Computed values

compound; space group; functional; result
gold monofluoride (AuF); #62; r2SCAN+rVV10; "mean phonon frequency (Au) 126 cm-1; mean phonon frequency (F) 282 cm-1"
CsGdCdSe3; #63; r2SCAN+rVV10; "mean phonon frequency (Cs) 54 cm-1; mean phonon frequency (Gd) 98 cm-1; mean phonon frequency (Cd) 109 cm-1; mean phonon frequency (Se) 133 cm-1"
SrCaGa2N2; P4mm; r2SCAN; "mean phonon frequency (Sr) 155 cm-1; mean phonon frequency (Ca) 186 cm-1; mean phonon frequency (Ga) 142 cm-1; mean phonon frequency (N) 410 cm-1"
Rb3MgH5; #140; r2SCAN; "mean phonon frequency (Rb) 65 cm-1; mean phonon frequency (Mg) 213 cm-1; mean phonon frequency (H) 711 cm-1"
NaTiF4; #60; r2SCAN+U; "mean phonon frequency (Na) 194 cm-1; mean phonon frequency (Ti) 314 cm-1; mean phonon frequency (F) 283 cm-1"
skutterudite BaPt4Ge12; -; r2SCAN; "mean phonon frequency (Ba) 97 cm-1; mean phonon frequency (Pt) 113 cm-1; mean phonon frequency (Ge) 150 cm-1"
Ba2AgAs; #225; r2SCAN+rVV10; "mean phonon frequency (Ba) 73 cm-1; mean phonon frequency (Ag) 61 cm-1; mean phonon frequency (As) 101 cm-1"
BaPd2O3; I41/amd; r2SCAN; "mean phonon frequency (Ba) 82 cm-1; mean phonon frequency (Pd) 200 cm-1; mean phonon frequency (O) 433 cm-1"
V4MoS8; #194; r2SCAN; "mean phonon frequency (V) 277 cm-1; mean phonon frequency (Mo) 171 cm-1; mean phonon frequency (S) 296 cm-1"
SrLaAgSe3; #62; r2SCAN+rVV10; "mean phonon frequency (Ag) 91 cm-1; mean phonon frequency (Sr) 96 cm-1; mean phonon frequency (La) 109 cm-1; mean phonon frequency (Se) 131 cm-1"
CuBS2; #4; r2SCAN; "mean phonon frequency (Cu) 127 cm-1; mean phonon frequency (B) 581 cm-1; mean phonon frequency (S) 300 cm-1"
CoSbAsO6; #163; r2SCAN+U; "mean phonon frequency (Co) 176 cm-1; mean phonon frequency (Sb) 242 cm-1; mean phonon frequency (As) 315 cm-1; mean phonon frequency (O) 502 cm-1"
ordered LiTa0.5Nb0.5O2; #187; r2SCAN; "mean phonon frequency (Li) 338 cm-1; mean phonon frequency (Ta) 209 cm-1; mean phonon frequency (Nb) 293 cm-1; mean phonon frequency (O) 473 cm-1"
NaGdSe2; #166; r2SCAN+rVV10; "mean phonon frequency (Na) 147 cm-1; mean phonon frequency (Gd) 106 cm-1; mean phonon frequency (Se) 133 cm-1"
Ag2SnTe2S; #36; r2SCAN+rVV10; "mean phonon frequency (Ag) 74 cm-1; mean phonon frequency (Sn) 127 cm-1; mean phonon frequency (Te) 104 cm-1; mean phonon frequency (S) 225 cm-1"
SrThP2S8; #135; r2SCAN+rVV10; "mean phonon frequency (Sr) 102 cm-1; mean phonon frequency (Th) 95 cm-1; mean phonon frequency (P) 412 cm-1; mean phonon frequency (S) 245 cm-1"